HSE gives Al-substituted N site in an a-ZrO2 stack with TiN(001) electrodes on both sides and 5.2 more O per square nanometre (interface 1, 1.8 Å from the electrode's outer plane, site bound to 5 Ti, 8.6×10¹³ /cm²) (remark: one site in one model; the defect moves or rebonds away from this site; includes another atom's leaving its site; includes a wider rearrangement of the stack; only its sign was checked against measurements) a shift of the electron barrier (positive if the effective work function rises) of -0.97 eV.
HSE gives the N_O substitutional defect in the TiN(001)/m-HfO2(010)/TiN(001) heterostructure with 3.7 O/nm² in excess (within the monoclinic HfO2 layer, d = 4.3 Å from the electrode's outermost plane, interface 1, 3 Hf neighbours, 9.4×10¹³ cm^-2) (remark: one site in one model; only its sign was checked against measurements) a shift of the electron barrier (positive if the effective work function rises) of 0.16 eV.